We ran r²SCAN on Ir2BiO6(11-20) in P-31m (5.3 Å film) (remark: not the ground state) and found that its specific surface energy is 1.26 J/m^2.
We ran PBEsol on Pt3Cu(110) in P4/mmm (3.9 Å film) and found that its specific surface energy is 2.28 J/m^2.
We ran HSE06 on ScPdGa(11-20) in P-6m2 (10.9 Å film) (remark: doubtful: it includes the strain energy of another functional's geometry) and found that its specific surface energy is 1.62 J/m^2.
We ran vdW-DF2 on ordered Sr0.5Ca0.5ZnSn(11-20) in P3m1 (7.0 Å film) (remark: doubtful: it includes the strain energy of another functional's geometry) and found that its specific surface energy is 0.66 J/m^2.
When the (110) surface of AuSb in Fm-3m (4.0 Å film) is calculated with r²SCAN, the specific surface energy is 0.70 J/m^2.
When Sc3Se2S(001) in Immm (11.4 Å film) is calculated with HISS (remark: doubtful: it includes the strain energy of another functional's geometry), the specific surface energy is 0.69 J/m^2.
When MgBe2P2(10-11) in P-3m1 (14.0 Å film) is calculated with PBEsol+D3(BJ) (remark: doubtful: it includes the strain energy of another functional's geometry), the specific surface energy is 1.06 J/m^2.
We ran PBEsol on the (001) surface of CaSnF6 in Fm-3m (8.4 Å film) and found that its specific surface energy is 0.29 J/m^2.
We ran PET-OMat-S (machine-learned potential) on the (110) surface of SnGe2Se2Te in Cmc21 (11.4 Å film) and found that its specific surface energy is 0.07 J/m^2.
When LiTiTe2(10-10) in P-3m1 (10.1 Å film) is calculated with LDA (remark: doubtful: it includes the strain energy of another functional's geometry), the specific surface energy is 0.56 J/m^2.
We ran HSE06 on SrMgNiGa(11-20) in R3m (8.5 Å film) (remark: doubtful: it includes the strain energy of another functional's geometry) and found that its specific surface energy is 0.83 J/m^2.
We ran PET-OMat-S (machine-learned potential) on the (010) surface of KNa2P in Pmmn (6.4 Å film) and found that its specific surface energy is 0.27 J/m^2.
We ran HSE06 on TlHgCl3(001) in Pnma (13.9 Å film) (remark: doubtful: it includes the strain energy of another functional's geometry) and found that its specific surface energy is 0.05 J/m^2.
When the (10-10) surface of HfNi3Ge2 in P63/mmc (7.0 Å film) is calculated with HSE06 (remark: doubtful: it includes the strain energy of another functional's geometry), the specific surface energy is 1.79 J/m^2.
We ran HSE06 on ZrNi5B2(100) in Immm (8.4 Å film) (remark: doubtful: it includes the strain energy of another functional's geometry) and found that its specific surface energy is 2.45 J/m^2.
We ran SevenNet-l3i5 (machine-learned potential) on ordered In0.2Al0.8As0.2Sb0.8(11-20) in R3m (8.7 Å film) and found that its specific surface energy is 0.41 J/m^2.